DFT results

4H-silicon carbide in P63mc, Cu replacing C, 1×10²⁰ cm⁻³ neutral defects on carbon k sites in 4H, 3 unpaired spins each by HSE06 (partly with r²SCAN force constants) + T-matrix and Boltzmann transport (remark: the same calculation in r2SCAN missed its lab check; leaves out scattering by the defect's spin or reorientation; from a small supercell, whose images affect the defect strongly) -> mean phonon-defect scattering rate from the mass change alone (2 THz) 0.27 ns⁻¹, mean phonon-defect scattering rate from the mass change alone (3 THz) 1.7 ns⁻¹, mean phonon-defect scattering rate from the mass change alone (4 THz) 7.2 ns⁻¹, mean phonon-defect scattering rate from the mass change alone (6 THz) 110 ns⁻¹, mean phonon-defect scattering rate from the mass change alone (8 THz) 120 ns⁻¹, mean phonon-defect scattering rate from the mass change alone (12 THz) 56 ns⁻¹